Simulation summary

Crystal, Case, Method, Remark, Result
a 4-atom Mg cluster on bare monoclinic HfO2(-111), "lowest form found, unreacted with the surface", HSE06+D3(BJ)//r²SCAN+rVV10, the same calculation in r2SCAN+rVV10 missed its lab check; the flat form isn't level, Eb = (E_slab + n E_atom − E_cluster/slab)/n 1.21 eV; dissociation energy into adsorbed 2-atom and 2-atom clusters 0.90 eV
Nb_6 cluster on the clean Ta-terminated θ-TaN(0001) surface, "lowest-energy structure found, unreacted with the surface", PBEsol, "the same calculation in r2SCAN+rVV10 missed its lab check; a larger cell may hold a lower, longer shape; the program warned about an electronic state", Eb = (E_slab + n E_atom − E_cluster/slab)/n 7.35 eV
adsorbed titanium cluster of 4 atoms on clean GaN(10-10), "lowest-energy structure found, unreacted with the surface", HSE06+D3(BJ)//r²SCAN+rVV10, the same calculation in r2SCAN+rVV10 missed its lab check; rests on an intact structure that is metastable against reacting with the surface; the flat form isn't level, Eb = (E_slab + n E_atom − E_cluster/slab)/n 4.21 eV; dissociation energy into adsorbed 2-atom and 2-atom clusters -0.86 eV
Mn_2 cluster supported on a MoTe2 monolayer, "lowest-energy structure found, unreacted with the surface", r²SCAN+rVV10, this method missed its lab check; an atom lies within the surface; rests on an intact structure that is metastable against reacting with the surface; its magnetic state differs between methods; the flat form isn't level, Eb = (E_slab + n E_atom − E_cluster/slab)/n 1.69 eV